{"compound": "LaRu2Ge2", "space_group": "I4/mmm", "method": "phonons alone in PBEsol, at 300 K", "electron mean free path at 300 K [nm]": 9.5}
{"compound": "La2GeF2", "space_group": "P-3m1", "method": "r2SCAN+rVV10", "computed energy band gap [eV]": 0.39}
{"compound": "RbCuBeSe2", "space_group": "I-4m2", "method": "r2SCAN", "total magnetic moment per atom [μB/atom]": 0.00}
{"compound": "PtAu3Al8", "space_group": "Pm-3m", "method": "r2SCAN", "total magnetic moment per atom [μB/atom]": 0.00}
{"compound": "CaIn7Ga", "space_group": "Fmm2", "method": "r2SCAN, for the best-conducting or the mean polarisation", "lowest plasmon energy for the most conductive or the average polarisation [eV]": 11.55}
{"compound": "Bi2GaReO8", "space_group": "Amm2", "method": "r2SCAN", "electronic dielectric constant": 3.74, "frequency of the lowest-lying optic mode at the zone centre [cm⁻¹]": -99, "top of the phonon spectrum at Γ with the LO–TO correction applied [cm⁻¹]": 993}
{"compound": "LaYPd2Si6", "space_group": "P4mm", "system": "element: Pd", "method": "r2SCAN", "average screening contribution to the Pd 3d5/2 shift [eV]": 0.74}
{"compound": "LuYBr3Cl3", "space_group": "R3", "method": "HSE06", "computed energy band gap [eV]": 5.46}
{"compound": "Cd2P2Se6", "space_group": "R-3", "method": "r2SCAN", "electronic dielectric constant": 6.96}
{"compound": "Lu3Br8", "space_group": "P-3m1", "system": "wavelength: 633, thickness: 10", "method": "r2SCAN+rVV10, for the best-conducting or the mean polarisation", "lowest plasmon energy for the most conductive or the average polarisation [eV]": 1.09}
{"compound": "Cu2TeS3", "space_group": "Cc", "method": "r2SCAN, of the electrons alone, at long wavelengths", "double refraction": 0.332, "real part of the refractive index": 3.468}
{"compound": "SrPb3GeSe5", "space_group": "R3m", "method": "HSE06", "computed Eg (direct) [eV]": 0.96}